zinc-blende GaAs [F-43m], Co_Ga, charge -1, spin 3/2, about Td symmetry, nucleus: As with 1 Co at 2.42 Å and 3 Ga at 2.43 Å, 2.42 Å from the atom with the most spin, mean of 4 alike by DD-PBE0 on HSE06 geometries => ⁷⁵As nuclear quadrupole coupling constant -67.7 MHz, net unpaired spin inside the atomic Voronoi polyhedron 0.067 electrons